According to r2SCAN meta-GGA, the orthorhombic Rb2GeClBr3(100) surface (Immm) (10.3 Å thick layer) has an electron affinity of 3.11 eV.
At the DFT (PBEsol) level, a Fe_{Ir} center (next to 3 Ce and 6 Sn) in hexagonal Ce-Ir-Sn compound CeIrSn (P-62m) (on 1 of 9 sublattice sites) shows a lattice constant a of 7.370 Å, a lattice constant c of 4.013 Å, a mean distance from the doped site to its 9 nearest neighbours of 2.797 Å and a change in volume per atom of -0.997 %.
According to r2SCAN meta-GGA, the simple cubic polonium(311) surface (5.0 Å thick layer) has a surface energy of 0.30 J/m².
According to HSEsol, a S_{Bi} center in tetragonal InBi (indium monobismuthide) (P4/nmm) (on 1 of 16 sublattice sites) has a density of states within about 0.4 eV of the Fermi level of 0.237 states/eV per atom.